Computed values

Within PET-OMAD-S (machine-learned potential), Al2AsGa2Sb3 (space group Pm) is found to have a shear modulus (VRH average) of 29.37 GPa, a modulus of elasticity (Hill average) of 74.21 GPa, a max. Γ phonon freq. (computed cell) of 330.1 1/cm, a mixing energy relative to GaAlSb2 and GaAlAs2 in the R3m structure of 9.291 meV per atom, a Poisson's ratio (Hill) of 0.264 and an empirically estimated Vickers hardness of 4.434 GPa.

Within PET-OMat-S (machine-learned potential), CdHgZn3S5 (space group R3m) is found to have a shear modulus (VRH average) of 24.66 GPa, a modulus of elasticity (Hill average) of 65.02 GPa, an elastic constant C11 of 89.98 GPa, an elastic constant C12 of 43.76 GPa, an elastic constant C13 of 39.06 GPa and an elastic constant C33 of 114.8 GPa.

Within PET-OMat-S (machine-learned potential), Al2AsInP2 (space group Imm2) is found to have a shear modulus (VRH average) of 38.17 GPa, a modulus of elasticity (Hill average) of 96.73 GPa, a Poisson's ratio (Hill) of 0.267, an empirically estimated Vickers hardness of 5.764 GPa, a v_L (polycrystal) of 5.760 km/s and an aggregate shear-wave velocity V_S of 3.248 km/s.

Within GGA-PBEsol, gallium aluminum nitride (GaAl2N3) (space group Cmc21) is found to have a shear modulus (VRH average) of 114.4 GPa, a modulus of elasticity (Hill average) of 287.6 GPa, a Poisson's ratio (Hill) of 0.257, an empirically estimated Vickers hardness of 17.27 GPa, a v_L (polycrystal) of 9.061 km/s and an aggregate shear-wave velocity V_S of 5.182 km/s.